Computed values

Calculations on Na4ZnAs2 (R-3m, rhombohedral) (-2.4% (0001) biaxial strain, out-of-plane dimension fixed) with DFT (r2SCAN) yield a computed band gap of 1.1 eV.